With r²SCAN, we obtain for a Vac_Te (q = 0) center (next to 6 Y) in Y₂CaTe₃ (P3̄m1, No. 164) (24-atom supercell, referenced to the pure elements) (remark: doubtful) an energy of formation of 3.92 eV. Calculations on a Xeᵢ (q = 0) center in Ru₂Cl₅I (Amm2, No. 38) (32-atom supercell, referenced to the pure elements) with r²SCAN (remark: doubtful: it includes the strain energy of another functional's geometry) yield an energy of formation of 3.02 eV. Calculations on a S_Ga (q = 0) center (next to 1 In and 3 S) in Ga₂In₆Se₇S (P3m1, No. 156) (48-atom supercell, referenced to the pure elements) with r2SCAN+rVV10 yield an energy of formation of 1.84 eV. With MACE-MPA-0+D3(BJ) (machine-learned potential), we obtain for a neutral H interstitial in KTaO3 (Cmmm) (30-atom cell, from the pure elements) an energy of formation of 0.34 eV. Calculations on a Vac_K (q = 0) center in potassium magnesium chloride (P4/mbm, No. 127) (40-atom supercell, referenced to the pure elements) with DFT-LDA (remark: doubtful: it includes the strain energy of another functional's geometry) yield an energy of formation of 5.50 eV. Calculations on a Mo_Se (q = 0) center (site 2 of 4) in MoW₂TaSe₈ (P6̄m2, No. 187) (36-atom supercell, referenced to the pure elements) with r2SCAN+rVV10 yield an energy of formation of 5.16 eV. With r²SCAN, we obtain for a Ga_Sc (q = 0) center in GaIn₂Sc₂N₅ (R3̄m, No. 166) (30-atom supercell, referenced to the pure elements) an energy of formation of 4.28 eV. With DFT-LDA, we obtain for a Vac_B (q = 0) center (site 2 of 2) in Al₂BP₃ (Cm, No. 8) (72-atom supercell, referenced to the pure elements) (remark: doubtful: it includes the strain energy of another functional's geometry) an energy of formation of 2.55 eV. With PET-OMAD-S (machine-learned potential), we obtain for an Ir_Pt (q = 0) center in PtIr₇ (Fm3̄m, No. 225) (32-atom simulation cell, Ir-rich chemical potentials) an energy of formation of -0.13 eV. With r2SCAN+D4, we obtain for a neutral Se vacancy (site 7 of 7) in In4Ga4Se7Te (P1) (32-atom cell, from the pure elements) (remark: doubtful: it includes the strain energy of another functional's geometry) an energy of formation of 2.76 eV. Calculations on an Al_Cu (q = 0) center (7-fold site) in Al₂Cu₉Sc (C2/m, No. 12) (36-atom supercell, referenced to the pure elements) with r²SCAN yield an energy of formation of -0.70 eV. Calculations on a neutral Zn vacancy (site 1 of 5) in MgZn5S3Te3 (P3m1) (36-atom cell, from the pure elements) with r²SCAN yield an energy of formation of 2.61 eV. With r2SCAN+D3(BJ), we obtain for a neutral Zr interstitial in Hf4ZrS2Se8 (P3m1) (45-atom cell, from the pure elements) an energy of formation of -1.05 eV. With GGA-PBEsol, we obtain for a neutral In vacancy (site 1 of 2) in In3Ga2N5 (Imm2) (30-atom cell, from the pure elements) an energy of formation of 6.24 eV. With HSE, we obtain for a Vac_Ge (q = 0) center (site 3 of 4) in Sn₇Ge₄Si (P3m1, No. 156) (36-atom supercell, referenced to the pure elements) (remark: doubtful: it includes the strain energy of another functional's geometry) an energy of formation of 2.26 eV. With HSE, we obtain for a Vac_W (q = 0) center in Ni₂RuW (P4/mmm, No. 123) (32-atom supercell, referenced to the pure elements) (remark: doubtful: it includes the strain energy of another functional's geometry) an energy of formation of 1.52 eV. Calculations on a Pt_Sc (q = 0) center (site 2 of 2) in Pt₁₂HfSc₃ (P4/mmm, No. 123) (32-atom supercell, referenced to the pure elements) with GGA-PBEsol yield an energy of formation of 4.77 eV. Calculations on a Nᵢ (q = 0) center in PdRuSi₄ (R3̄m, No. 166) (24-atom supercell, referenced to the pure elements) with r²SCAN yield an energy of formation of -0.02 eV. With SevenNet-l3i5 (machine-learned potential), we obtain for an As_In (q = 0) center (next to 2 As and 2 P) in AlInPAs (Pmm2, No. 25) (32-atom supercell, referenced to the pure elements) an energy of formation of 1.17 eV. Calculations on a Vac_Co (q = 0) center (site 2 of 6) in Co₁₂Mo₂WNb (Imm2, No. 44) (32-atom supercell, referenced to the pure elements) with GGA-PBEsol yield an energy of formation of 2.16 eV. Calculations on a neutral Fe vacancy in TiMnFe4 (F-43m) (24-atom cell, from the pure elements) with r²SCAN (remark: doubtful) yield an energy of formation of 2.11 eV. With r2SCAN+D3(BJ), we obtain for a Vac_Sb (q = 0) center (site 2 of 5) in Sb₁₀Se₃ (R3̄m, No. 166) (52-atom simulation cell, Sb-rich chemical potentials) an energy of formation of 1.56 eV. With r²SCAN, we obtain for a neutral Ta vacancy in TaMoIr2Co4 (Amm2) (32-atom cell, from the pure elements) an energy of formation of 3.58 eV. Calculations on a neutral vanadium interstitial in VInMgCl₆ (P312, No. 149) (27-atom supercell, referenced to the pure elements) with r²SCAN (remark: doubtful: the reference from which the result counts may be unsound) yield an energy of formation of -2.02 eV.